First-principles data

DFT-PBEsol predicts that Ba2ThAg2Se5(010) surface (C2/m) (thickness t = 6.5 Å) has a conduction band minimum below the vacuum level of 3.5 eV.
r²SCAN+D3(BJ) predicts that a sheet of WMoSSe3 (P21/m) (2L) has a conduction band minimum below the vacuum level of 3.7 eV.
DFT-HSE06 gives CsRbHOCl(010) surface (Cm) (thickness t = 8.6 Å) a conduction band minimum below the vacuum level of 0.8 eV.
DFT-r2SCAN gives KAgF6(11-20) surface (R-3m) (thickness t = 11.5 Å) a conduction band minimum below the vacuum level of 8.3 eV.
BLYP gives a sheet of H2Cd2O3 a conduction band minimum below the vacuum level of 2.5 eV.
DFT-PBEsol predicts that Ag3AsSe4(100) surface (Pmn21) (thickness t = 11.9 Å) has a conduction band minimum below the vacuum level of 4.6 eV.
DFT-HSE06 predicts that the (110) surface of Sr2RuH6 (Fm-3m) (8.0 Å film) has a conduction band minimum below the vacuum level of 1.9 eV.
DFT-PBEsol predicts that LiLuS2(101) surface (I41/amd) (thickness t = 9.5 Å) has a conduction band minimum below the vacuum level of 3.4 eV.
r²SCAN+D3(BJ)-ATM gives ZrTaN3(100) surface (Pnma) (thickness t = 5.7 Å) a conduction band minimum below the vacuum level of 4.1 eV.
DFT-r2SCAN gives the (100) surface of Cs2CaI4 (I4/mmm) (12.1 Å film) a conduction band minimum below the vacuum level of 1.4 eV.
r²SCAN+D3(BJ)-ATM predicts that a neutral S-on-Se antisite (site 5 of 5) in a sheet of TiSn4S5Se5 (30-atom cell) has a conduction band minimum below the vacuum level of 5.7 eV.
PBEsol+D3 gives Ca3SiO4Br2(110) surface (P-1) (thickness t = 8.8 Å) a conduction band minimum below the vacuum level of 2.0 eV.
HSE12+SOC predicts that Ba3MgGe2(010) surface (Ibam) (thickness t = 7.7 Å) has a conduction band minimum below the vacuum level of 1.6 eV.
DFT-r2SCAN gives the (100) surface of CdZn2S3 (Imm2) (5.8 Å film) a conduction band minimum below the vacuum level of 3.6 eV.
DFT (LDA) gives a sheet of Mo2SSeTe2 (Cm) (1 ML) (remark: doubtful) a conduction band minimum below the vacuum level of 4.1 eV.
HISS+SOC gives In2HfCl2Br4(001) surface (C2/m) (thickness t = 6.0 Å) a conduction band minimum below the vacuum level of 3.2 eV.
DFT-PBEsol predicts that CsClF6(11-20) surface (R-3) (thickness t = 11.8 Å) has a conduction band minimum below the vacuum level of 4.7 eV.
r²SCAN+D4 predicts that the (010) surface of Ba2AuN2 (C2/c) (8.5 Å film) has a conduction band minimum below the vacuum level of 1.8 eV.
r²SCAN+rVV10 predicts that a sheet of HfZrS3Se (C2/m) (3L) has a conduction band minimum below the vacuum level of 5.3 eV.
DFT-r2SCAN gives Rb2TeAt6(101) surface (I4/m) (thickness t = 20.2 Å) a conduction band minimum below the vacuum level of 4.3 eV.
DFT-HSE06 predicts that Ra2GeO4(100) surface (I4/mmm) (thickness t = 10.1 Å) has a conduction band minimum below the vacuum level of 1.8 eV.
HISS predicts that Cs3Ag2Cl3Br2(100) surface (I4/mmm) (thickness t = 7.7 Å) has a conduction band minimum below the vacuum level of 2.2 eV.
HSE06+D3 gives a sheet of HgTeSe2 (C2/m) (1 ML) a conduction band minimum below the vacuum level of 3.6 eV.
HSE12 gives a sheet of Ge8SeS3Te4 (remark: doubtful) a conduction band minimum below the vacuum level of 3.3 eV.
DFT (LDA) gives a sheet of germanium telluride (GeTe) (P212121) (1 ML) a conduction band minimum below the vacuum level of 3.8 eV. As measured, GeTe (R3m) has an electron affinity of 4.2 eV (2e+20 carriers per cm³, from Al-Al2O3-GeTe junction, tunnelling).
mTASK predicts that the (100) surface of Ca2HfO4 (Pbam) (8.5 Å film) has a conduction band minimum below the vacuum level of 0.8 eV.
HSE12 gives the (110) surface of Pb2SeTe (P2/m) (3.8 Å film) a conduction band minimum below the vacuum level of 3.4 eV.
DFT-PBEsol gives a neutral O vacancy (site 5 of 6) in a sheet of HBiSe2O6 (30-atom cell) (remark: doubtful) a conduction band minimum below the vacuum level of 2.9 eV.
HISS predicts that Pb3SnSe3Te(110) surface (P4mm) (thickness t = 9.4 Å) has a conduction band minimum below the vacuum level of 3.7 eV.
DFT-HSE06 predicts that CsRbO(11-20) surface (R3m) (thickness t = 6.2 Å) has a conduction band minimum below the vacuum level of 1.3 eV.
HISS predicts that CuCd2InSe4(010) surface (Cm) (thickness t = 4.2 Å) has a conduction band minimum below the vacuum level of 3.6 eV.
N12 predicts that Sr2GaNbO6(100) surface (I4/m) (thickness t = 5.5 Å) has a conduction band minimum below the vacuum level of 1.4 eV.